Simulation summary

Calculations on CoCuZnAl in Cmm2 with SevenNet-0 (machine-learned potential) (remark: doubtful: it relaxed to a cell whose proportions differ from the given one's by over 8%) yield a volume per atom of 12.5 Å^3/atom.
Calculations on lithium strontium copper oxide (LiSr2CuO4) in P4/mmm, tetragonal with GGA-PBEsol yield a polycrystalline shear modulus in the Voigt-Reuss-Hill approximation of 56.51 GPa, a VRH-averaged elastic modulus E of 143.0 GPa, an elastic constant C11 of 242.7 GPa, an elastic constant C12 of 44.07 GPa and an elastic constant C13 of 40.58 GPa.
With HSE, we obtain for the Mg-La-Ga compound MgLaGa2 in P4/mmm, tetragonal a volume per atom of 23.3 Å^3/atom.
Calculations on Zn6Te5O in P31m, trigonal with GGA-PBEsol yield a polycrystalline shear modulus in the Voigt-Reuss-Hill approximation of 24.63 GPa, a VRH-averaged elastic modulus E of 64.74 GPa, a max. Γ phonon freq. (computed cell) of 420.8 1/cm, a mixing energy relative to ZnO and ZnTe in the P63mc structure of 79.43 meV per atom, a Poisson's ratio (Voigt–Reuss–Hill average) of 0.314 and a longitudinal wave velocity of the polycrystalline aggregate of 3.913 km s⁻¹.
With MS2, we obtain for LaSnO in P4/nmm a N(E) within ~0.2 eV of E_F of 0.228 states/eV per atom.
With WC, we obtain for strontium copper oxide (Sr2CuO4) in I4/mmm, tetragonal a N(E) within ~0.2 eV of E_F of 0.603 states/eV per atom.
With GGA-PBEsol, we obtain for Ni2CaSi2N in I4/mmm, tetragonal a volume per atom of 13.5 Å^3/atom.
With OFR2, we obtain for indium tungsten oxide (In6WO12) in R-3, rhombohedral (+1.5% biaxial strain in the (0001) plane) a calculated direct band gap of 2.149 eV.